First-principles data

r2SCAN gives triclinic AgBi3Se6 (P-1, #2) an E_form of -0.24 eV/atom.